Computed values

Calculations on gaseous (SiCl3)2O⁺ (doublet, cation of: hexachlorodisiloxane) with ωB97X-D3(BJ) yield a lowest net atomic charge on Cl from Hirshfeld population analysis of 0.01 e, a most positive Cl net atomic charge by Hirshfeld partitioning of 0.16 e, a net charge on each Si atom from Hirshfeld population analysis of 0.47 e, a q_Hirshfeld(O) of -0.33 e, a lowest Hirshfeld spin population among the chlorine atoms of 0.00 and a highest Cl Hirshfeld spin population of 0.47.